With LDA, we obtain for SSeTi in R3m, rhombohedral a ΔEf of -1.19 eV/atom.
With r2SCAN, we obtain for Al5CoTaTi in P4/mmm, tetragonal a ΔEf of -0.24 eV/atom.
Calculations on B2 NbRu with PBE+SOC yield a ΔEf of -0.13 eV/atom.
With PBEsol, we obtain for O4SiTi in C2, monoclinic a ΔEf of -2.92 eV/atom.
With PET-OMat-S (machine-learned potential), we obtain for Au5Bi in R32, rhombohedral a ΔEf of 0.03 eV/atom.
With rev-vdW-DF2, we obtain for C5GeSn6 in P3m1, trigonal a ΔEf of 0.76 eV/atom.
With revPBE, we obtain for CdNi3O4 in Pm-3m, cubic a ΔEf of -0.57 eV/atom.
With SevenNet-l3i5 (machine-learned potential), we obtain for Cd3CTe in Pmmm a ΔEf of 0.46 eV/atom.
Calculations on NZr in P6_3/mmc, hexagonal with PBEsol yield a ΔEf of -2.13 eV/atom. As measured, NZr (B1, Fm-3m) has a formation enthalpy of -365.5 kJ/mol.
Calculations on BaCdFSb in P4/nmm, tetragonal with LDA yield a ΔEf of -1.93 eV/atom.
Calculations on CMo3N3Ti in P3m1, trigonal with PBE yield a ΔEf of -0.51 eV/atom.
Calculations on O6PbRb2SSe in R-3m, rhombohedral with PBE yield a ΔEf of -1.31 eV/atom.